Simulation summary

KMnO2 [Cmcm] was studied in PBEsol, where its ρ equals 2.99 g/cm³ and its energy relative to the most stable decomposition products equals 102 meV atom⁻¹. Within r²SCAN, ordered Hf0.5Zr0.5O2 [Pc] is found to have a ρ of 8.20 g/cm³, an energy relative to the most stable decomposition products of 19 meV atom⁻¹ and an atomisation energy per atom of 7.66 eV atom⁻¹. Within r2SCAN+rVV10, PtTiS4 [P2/m] is found to have a ρ of 5.32 g/cm³, an energy relative to the most stable decomposition products of 79 meV atom⁻¹ and an atomisation energy per atom of 4.77 eV atom⁻¹. PbIF [P4/nmm] was studied in r2SCAN+rVV10, where its ρ equals 7.43 g/cm³, its energy relative to the most stable decomposition products equals -15 meV atom⁻¹ and its atomisation energy per atom equals 3.50 eV atom⁻¹. Within r2SCAN+rVV10, Bi3In2O2F11 [Pnma] is found to have a ρ of 7.45 g/cm³, an energy relative to the most stable decomposition products of 56 meV atom⁻¹ and an atomisation energy per atom of 4.09 eV atom⁻¹. RaCN2 [I4/mcm] was studied in r2SCAN+rVV10, where its ρ equals 6.37 g/cm³ and its atomisation energy per atom equals 5.66 eV atom⁻¹. Cu2SnSb2 [P63/mmc] was studied in r²SCAN, where its ρ equals 7.75 g/cm³, its energy relative to the most stable decomposition products equals 89 meV atom⁻¹, its atomisation energy per atom equals 3.15 eV atom⁻¹ and its total density of states (TDOS) at E_F equals 0.48 per eV per atom. Within r²SCAN, Ca4GdO4N [I4/m] is found to have a ρ of 4.61 g/cm³, an energy relative to the most stable decomposition products of 47 meV atom⁻¹ and an atomisation energy per atom of 5.73 eV atom⁻¹. Sr2CrWO8 [I-4] was studied in r²SCAN, where its ρ equals 5.20 g/cm³, its energy relative to the most stable decomposition products equals 15 meV atom⁻¹ and its atomisation energy per atom equals 5.85 eV atom⁻¹. Within r²SCAN, Mg7Zn4RuF24 [Pmmm] is found to have a ρ of 4.05 g/cm³, an energy relative to the most stable decomposition products of 37 meV atom⁻¹ and an atomisation energy per atom of 4.46 eV atom⁻¹. Within r²SCAN, Cs2Zr9Ru12Al5Sb2 [P3m1] is found to have a ρ of 6.84 g/cm³, an energy relative to the most stable decomposition products of 117 meV atom⁻¹, an atomisation energy per atom of 5.67 eV atom⁻¹ and a total density of states (TDOS) at E_F of 0.44 per eV per atom. Within r²SCAN, LaTi3Ta3N10 [Amm2] is found to have a ρ of 7.69 g/cm³, an energy relative to the most stable decomposition products of 84 meV atom⁻¹ and an atomisation energy per atom of 6.70 eV atom⁻¹. Within PBEsol, Ca12Si3O16(OH)4 [P-42c] is found to have a ρ of 3.16 g/cm³. Within r2SCAN+rVV10, K8Mg8IrBi7 [P4mm] is found to have a ρ of 4.68 g/cm³, an energy relative to the most stable decomposition products of 92 meV atom⁻¹ and an atomisation energy per atom of 2.46 eV atom⁻¹. Within r²SCAN, ZnP2Cl [P21/c] is found to have a ρ of 3.08 g/cm³, an energy relative to the most stable decomposition products of 81 meV atom⁻¹ and an atomisation energy per atom of 2.95 eV atom⁻¹. V2Si4O13 [C2] was studied in r2SCAN+U, where its ρ equals 2.38 g/cm³ and its energy relative to the most stable decomposition products equals 39 meV atom⁻¹. Within r²SCAN, Ti3Re2NiCu3 [I4mm] is found to have a ρ of 10.41 g/cm³, an energy relative to the most stable decomposition products of 92 meV atom⁻¹, an atomisation energy per atom of 5.25 eV atom⁻¹ and a total density of states (TDOS) at E_F of 0.70 per eV per atom. Al8NbMo3N16H8 [P63/mmc] was studied in r²SCAN, where its ρ equals 3.98 g/cm³, its energy relative to the most stable decomposition products equals 67 meV atom⁻¹, its atomisation energy per atom equals 5.07 eV atom⁻¹ and its total density of states (TDOS) at E_F equals 0.04 per eV per atom. Hg2SbF6 [P-1] was studied in r2SCAN+rVV10, where its ρ equals 7.00 g/cm³, its energy relative to the most stable decomposition products equals -2 meV atom⁻¹ and its atomisation energy per atom equals 3.11 eV atom⁻¹. Within r2SCAN+rVV10, GdSc22CrTe12Se24 [Pm] is found to have a ρ of 4.80 g/cm³ and an energy relative to the most stable decomposition products of 50 meV atom⁻¹. CoNi2H [P-3m1] was studied in r²SCAN, where its ρ equals 8.72 g/cm³, its energy relative to the most stable decomposition products equals 54 meV atom⁻¹, its atomisation energy per atom equals 4.06 eV atom⁻¹ and its total density of states (TDOS) at E_F equals 0.92 per eV per atom. Within r²SCAN, wurtzite-derived ZnTiN2 is found to have a ρ of 4.90 g/cm³, an energy relative to the most stable decomposition products of -57 meV atom⁻¹ and an atomisation energy per atom of 5.00 eV atom⁻¹. Within r²SCAN, HfV2O7 [R-3m] is found to have a ρ of 3.33 g/cm³, an energy relative to the most stable decomposition products of -39 meV atom⁻¹ and an atomisation energy per atom of 6.47 eV atom⁻¹. Li4CaIn2GeTe4S4 [P-42m] was studied in r²SCAN, where its ρ equals 3.83 g/cm³, its energy relative to the most stable decomposition products equals 68 meV atom⁻¹ and its atomisation energy per atom equals 3.40 eV atom⁻¹.